DFT results

Mg2Pd6Ag in P42/mnm
functional: DFT (r2SCAN)
reflectance (450 nm): 54 %
reflectance (550 nm): 58 %
reflectance (633 nm): 61 %
reflectance (650 nm): 62 %

LiPb2SbSe4 in Imma
functional: r2SCAN+rVV10
reflectance (450 nm): 56 %
reflectance (550 nm): 55 %
reflectance (633 nm): 56 %
reflectance (650 nm): 56 %

Ti10AuSb5 in I422
functional: DFT (r2SCAN)
reflectance (450 nm): 39 %
reflectance (550 nm): 40 %
reflectance (633 nm): 48 %
reflectance (650 nm): 50 %

Y5IrS4 in I4/mmm
functional: DFT (r2SCAN)
reflectance (450 nm): 34 %
reflectance (550 nm): 25 %
reflectance (633 nm): 39 %
reflectance (650 nm): 41 %

La2MgAl in P4/mmm
functional: DFT (r2SCAN)
reflectance (450 nm): 58 %
reflectance (550 nm): 62 %
reflectance (633 nm): 59 %
reflectance (650 nm): 59 %

PdPt3Ga2 in Pmc21
functional: DFT (r2SCAN)
reflectance (450 nm): 51 %
reflectance (550 nm): 58 %
reflectance (633 nm): 62 %
reflectance (650 nm): 62 %

HfZrNi in Cm
functional: DFT (r2SCAN)
reflectance (450 nm): 54 %
reflectance (550 nm): 56 %
reflectance (633 nm): 59 %
reflectance (650 nm): 59 %

Pt5Ga3 in Pbam
functional: DFT (r2SCAN)
reflectance (450 nm): 53 %
reflectance (550 nm): 57 %
reflectance (633 nm): 62 %
reflectance (650 nm): 63 %

Pd3Zn4 in R-3m
functional: DFT (r2SCAN)
reflectance (450 nm): 56 %
reflectance (550 nm): 57 %
reflectance (633 nm): 67 %
reflectance (650 nm): 71 %

Sr2Pd2Al in Fdd2
functional: DFT (r2SCAN)
reflectance (450 nm): 44 %
reflectance (550 nm): 59 %
reflectance (633 nm): 62 %
reflectance (650 nm): 62 %

Y3MgAgAu2Cd2 in Amm2
functional: DFT (r2SCAN)
reflectance (450 nm): 55 %
reflectance (550 nm): 60 %
reflectance (633 nm): 60 %
reflectance (650 nm): 59 %

CaScCu2Si2 in P-3m1
functional: DFT (r2SCAN)
reflectance (450 nm): 43 %
reflectance (550 nm): 53 %
reflectance (633 nm): 55 %
reflectance (650 nm): 54 %

NbNiB in C2/m
functional: DFT (r2SCAN)
reflectance (450 nm): 51 %
reflectance (550 nm): 50 %
reflectance (633 nm): 51 %
reflectance (650 nm): 52 %

Ca3ScZn4 in P4/mmm
functional: DFT (r2SCAN)
reflectance (450 nm): 51 %
reflectance (550 nm): 48 %
reflectance (633 nm): 49 %
reflectance (650 nm): 52 %

Pd6BiSb in Pmma
functional: DFT (r2SCAN)
reflectance (450 nm): 51 %
reflectance (550 nm): 57 %
reflectance (633 nm): 59 %
reflectance (650 nm): 60 %

Y3RuIr2In2Sn in Amm2
functional: DFT (r2SCAN)
reflectance (450 nm): 50 %
reflectance (550 nm): 45 %
reflectance (633 nm): 52 %
reflectance (650 nm): 53 %

Sr3Au8Bi in R3m
functional: DFT (r2SCAN)
reflectance (450 nm): 51 %
reflectance (550 nm): 58 %
reflectance (633 nm): 62 %
reflectance (650 nm): 61 %

Mg13Ga16 in I-43m
functional: DFT (r2SCAN)
reflectance (450 nm): 83 %
reflectance (550 nm): 82 %
reflectance (633 nm): 82 %
reflectance (650 nm): 82 %

La2Mg4RhPd in Amm2
functional: DFT (r2SCAN)
reflectance (450 nm): 54 %
reflectance (550 nm): 60 %
reflectance (633 nm): 58 %
reflectance (650 nm): 58 %

PtZn2 in Pnma
functional: DFT (r2SCAN)
reflectance (450 nm): 52 %
reflectance (550 nm): 68 %
reflectance (633 nm): 74 %
reflectance (650 nm): 75 %

Nb2FeSi2 in Immm
functional: DFT (r2SCAN)
reflectance (450 nm): 49 %
reflectance (550 nm): 49 %
reflectance (633 nm): 51 %
reflectance (650 nm): 52 %

Zr6In5Ga in Immm
functional: DFT (r2SCAN)
reflectance (450 nm): 46 %
reflectance (550 nm): 46 %
reflectance (633 nm): 49 %
reflectance (650 nm): 49 %

Hf4ZnIn2 in Cmmm
functional: DFT (r2SCAN)
reflectance (450 nm): 57 %
reflectance (550 nm): 56 %
reflectance (633 nm): 54 %
reflectance (650 nm): 53 %

KPtGe2 in Cmcm
functional: DFT (r2SCAN)
reflectance (450 nm): 36 %
reflectance (550 nm): 46 %
reflectance (633 nm): 46 %
reflectance (650 nm): 47 %